{"formula": "hexagonal TiS2", "sg": "P63/mmc", "xc": "DFT-LDA", "remark": "doubtful: it includes the strain energy of another functional's geometry", "ΔE relative to Fd-3m [meV/atom]": 131.3}
{"formula": "rhombohedral IrAl", "sg": "R-3m", "xc": "DFT-LDA", "average DOS within approximately ±0.2 eV of the Fermi level [states/eV per atom]": 0.509, "avg. Fermi velocity v_F [10⁵ m/s]": 7.052}
{"formula": "tetragonal NbZrN2", "sg": "P4/mmm", "case": "biaxially strained by +0.5% in the (001) plane", "xc": "DFT (PBEsol)", "V/N [Å3/atom]": 11.2}
{"formula": "rutile TiO2", "xc": "PET-MAD-S 1.6 (machine-learned potential)", "shear modulus (VRH average) [GPa]": 118.0, "Young's modulus (Voigt–Reuss–Hill average) [GPa]": 299.6, "elastic constant C11 [GPa]": 278.9, "elastic constant C12 [GPa]": 173.8, "elastic constant C13 [GPa]": 151.0, "elastic constant C33 [GPa]": 477.7, "measured": "shear modulus 113.1 GPa (rutile), Young's modulus 290 GPa (rutile), C11 273 GPa (rutile, single crystal, 293 K), C12 176 GPa (rutile, single crystal, 293 K), C13 149.57 GPa (rutile, single crystal, 298 K), C33 484 GPa (rutile, single crystal, 298 K, adiabatic)"}
{"formula": "cubic perovskite TiSrO3", "case": "uniaxial strain ε = -3% along [001]", "xc": "optB88-vdW", "total energy per atom referenced to zero strain [meV/atom]": 10.85, "uniaxial stress (tension positive) [GPa]": -10.14}
{"formula": "orthorhombic TiMoHfN3", "sg": "Imm2", "xc": "PET-OMat-S (machine-learned potential)", "V/N [Å3/atom]": 10.6}
{"formula": "GeSb2S4", "case": "2D sheet", "xc": "DFT-LDA", "remark": "doubtful", "ionization potential [eV]": 6.20}
{"formula": "tetragonal Ga2Zn2Ca", "sg": "P4/nmm", "xc": "SevenNet-l3i5 (machine-learned potential)", "remark": "without LO-TO splitting", "highest-frequency Γ mode without LO–TO splitting [cm-1]": 229}
{"formula": "monoclinic NbTaHf2C4", "sg": "C2/m", "xc": "DFT (PBE)", "ΔH_f [eV per atom]": -0.86}
{"formula": "trigonal CuCrSeTe", "sg": "P3m1", "case": "uniaxial strain ε = -0.8% along [0001]", "xc": "DFT (PBEsol)", "remark": "doubtful", "uniaxial stress (tension positive) [GPa]": -0.410}
{"formula": "BaSb2", "sg": "P21/m", "case": "-1.5% uniaxial strain along [010]", "xc": "DFT (PBE)", "distance from barium to the furthest atom in its first coordination sphere [Å]": 4.583, "mean transverse strain ε_trans [%]": 0.507}
{"formula": "tetragonal CuRu4Ta2Ti3", "sg": "P4mm", "xc": "DFT (PBEsol)", "length of lattice vector a [Å]": 3.055, "unit-cell edge length c [Å]": 15.62, "mass density [g cm⁻³]": 11.09, "average nearest-neighbour interatomic distance [Å]": 2.642}
{"formula": "tetragonal rutile SnO2", "case": "Imma input geometry", "xc": "DFT (PBE)", "ΔH_f [eV per atom]": -1.61, "measured": "formation enthalpy -580.7 kJ/mol (tetragonal, 298 K)"}
{"formula": "trigonal Sc3B5N8", "sg": "P3m1", "xc": "r2SCAN+D3(BJ)", "V/N [Å3/atom]": 10.0}
{"formula": "orthorhombic AlYO3", "sg": "Imma", "case": "uniaxial strain ε = -2.25% along [100]", "xc": "r2SCAN meta-GGA", "average electron effective mass [m_e]": 0.79}
{"formula": "hexagonal Pt6Ge2Si", "sg": "P-6", "case": "biaxially strained by -2.4% in the (11-20) plane", "xc": "AM05", "average DOS within approximately ±0.2 eV of the Fermi level [states/eV per atom]": 0.193}